First-principles data

When monoclinic Mn(OH)3 in Cc is calculated with HSE06, the band gap by HSE06 is 1.22 eV. We ran PBEsol on orthorhombic LuPaPt2 in Amm2 and found that its volume is 20.9 Å³ per atom. When orthorhombic CeFeNi4 in Cmmm is calculated with r2SCAN, the volume is 13.9 Å³ per atom. We ran HSE06+D3 on HI in Cmc21 and found that its calculated least direct gap is 5.01 eV, its density is 3.78 g/cm³ and its energy above competing phases is 9 meV/atom. Measurements on HI (phase not stated) find a density of 3.58 g/cm³ (corrected to 0 K).